Task: estimate the DFT-PBEsol result for BC$_{2}$N in P222$_{1}$ (uniaxial strain ∥ [001]: -1%).
Answer: lattice constant a 3.587 Å, lattice constant b 3.637 Å, lattice constant c 3.551 Å, density 3.500 g/cm³, mean distance to the nearest neighbour 1.543 Å and shortest distance from B to its first shell of neighbours 1.569 Å

Q: What does PBEsol+D3(BJ) give for ordered AlP$_{0.5}$As$_{0.5}$ in Cm (with the lattice vectors of Ga$_{2}$PAs)?
A: The hole mass (harmonic mean over directions) is 0.281 m_e.

Task: estimate the GW (G0W0 from PBE) result for hafnium germanate (HfGeO$_{4}$) in P$\bar{4}$m2.
Answer: calculated smallest direct gap 2.462 eV

Task: estimate the revPBE result for GeCr2SiS6 in R3 (remark: not the ground state; doubtful).
Answer: mean electron effective mass 1.94 electron masses